Computed values

Task: estimate the LAK on r2SCAN geometries result for a Zn atom (bonded to 4 O; 3.20 Å from the defect) at an O vacancy holding one H (charge +1; as H on metal; the missing O was bonded to 1 Ga and 3 Zn; nearest metals Ga at 1.9 Å, Zn at 2.0 Å, Zn at 2.5 Å, Zn at 2.6 Å and Zn at 3.5 Å) in amorphous ternary oxide containing gallium and zinc in a mole ratio of 1 to 2 (remark: such values missed their lab check; a learned potential made the glass).
Answer: quadrupole coupling C_Q of ⁶⁷Zn -23.3 MHz